DFT results

- WMoSe<sub>4</sub> (P-6m2, no. 187), I at the Se position (next to 3 W), 1 of 16 replaced: PBE+D3(BJ) lattice constant a 3.282 Å, lattice constant c 12.85 Å, mean distance from the doped site to its 3 nearest neighbours 2.768 Å, change in volume per atom 1.183 %
- Ba<sub>2</sub>SrHfTi<sub>2</sub>O<sub>9</sub> (Cmmm, no. 65): DFT (PBE) formation energy -3.14 eV/atom